{"compound": "Y3N2F2", "space_group": "#166", "method": "r²SCAN+D4", "modulus of rigidity [GPa]": 82, "modulus of elasticity [GPa]": 202}
{"compound": "SrV2O6", "space_group": "#12", "method": "r²SCAN", "modulus of rigidity [GPa]": 40, "modulus of elasticity [GPa]": 93}
{"compound": "Sc2Si4O11", "space_group": "#15", "method": "r²SCAN", "modulus of rigidity [GPa]": 65, "modulus of elasticity [GPa]": 164}
{"compound": "LaBi6Se2", "space_group": "#164", "method": "r²SCAN+rVV10", "modulus of rigidity [GPa]": 8, "modulus of elasticity [GPa]": 23}
{"compound": "Zn6Ge5SiAs12", "space_group": "#82", "method": "r²SCAN", "modulus of rigidity [GPa]": 45, "modulus of elasticity [GPa]": 110}
{"compound": "Li15Mg9Pd11AgSn12", "space_group": "#156", "method": "GGA-PBEsol", "modulus of rigidity [GPa]": 39, "modulus of elasticity [GPa]": 100}
{"compound": "Mn2NiAl2B2", "space_group": "Cmmm", "method": "r²SCAN", "modulus of rigidity [GPa]": 123, "modulus of elasticity [GPa]": 286}
{"compound": "ZrH3", "space_group": "Pm-3n", "method": "r²SCAN", "modulus of rigidity [GPa]": 71, "modulus of elasticity [GPa]": 183}
{"compound": "Li2Y6N7", "space_group": "#166", "method": "GGA-PBEsol", "modulus of rigidity [GPa]": 93, "modulus of elasticity [GPa]": 231}
{"compound": "CuCrS2", "space_group": "#186", "method": "r²SCAN+rVV10", "modulus of rigidity [GPa]": 48, "modulus of elasticity [GPa]": 125}
{"compound": "CuFe4Au3O8", "space_group": "#166", "method": "r²SCAN+U", "modulus of rigidity [GPa]": 53, "modulus of elasticity [GPa]": 143}
{"compound": "tetragonal PbTiO3", "space_group": "P4mm", "method": "r²SCAN", "modulus of rigidity [GPa]": 44, "modulus of elasticity [GPa]": 110, "experimental value": "Young's modulus = 81 GPa (298 K)"}
{"compound": "PdSn2O6", "space_group": "#136", "method": "r²SCAN", "modulus of rigidity [GPa]": 94}
{"compound": "Li2TiO3", "space_group": "#71", "method": "r²SCAN+U", "modulus of rigidity [GPa]": 97, "modulus of elasticity [GPa]": 235}
{"compound": "Na6Bi2Mg2HgCdO12", "space_group": "P2", "method": "r²SCAN", "modulus of rigidity [GPa]": 51, "modulus of elasticity [GPa]": 129}
{"compound": "LiRu7Rh4", "space_group": "#156", "method": "r²SCAN", "modulus of rigidity [GPa]": 120, "modulus of elasticity [GPa]": 307}
{"compound": "Sc2In2Te3Se", "space_group": "R-3m", "method": "r²SCAN", "modulus of rigidity [GPa]": 23, "modulus of elasticity [GPa]": 57}
{"compound": "BeAlB3O7", "space_group": "#215", "method": "r²SCAN", "modulus of rigidity [GPa]": 156, "modulus of elasticity [GPa]": 374}
{"compound": "BaB3C12N3H", "space_group": "#174", "method": "r²SCAN", "modulus of rigidity [GPa]": 96, "modulus of elasticity [GPa]": 231}
{"compound": "Mg3As2", "space_group": "#142", "method": "r²SCAN+rVV10", "modulus of rigidity [GPa]": 26, "modulus of elasticity [GPa]": 67}
{"compound": "Li2ScZrSb8O15N", "space_group": "#5", "method": "r²SCAN+rVV10", "modulus of rigidity [GPa]": 17, "modulus of elasticity [GPa]": 45}
{"compound": "Mg4HgCd4S9", "space_group": "#156", "method": "r²SCAN", "modulus of rigidity [GPa]": 18, "modulus of elasticity [GPa]": 49}
{"compound": "YCu3Sc2S6", "space_group": "Pnma", "method": "r²SCAN", "modulus of rigidity [GPa]": 39, "modulus of elasticity [GPa]": 100}
{"compound": "Gd2Ti2O7", "space_group": "#227", "method": "r²SCAN", "modulus of rigidity [GPa]": 107, "modulus of elasticity [GPa]": 273}